PBEsol gives In2B2AsSb3 (P-4m2) a volume per atom of 23.9 A^3/atom.